First-principles data

A Zn atom (bonded to 4 O at 1.93 to 2.00 Å) in a-InGaZnO4 (low density, 5.24 g/cc) (quenched structure 2, no defects) was studied in DFT (r2SCAN) (remark: such values missed their lab check; a learned potential made the glass), where its electric quadrupole interaction constant C_Q(⁶⁷Zn) equals 25.6 MHz and its EFG tensor asymmetry equals 0.23.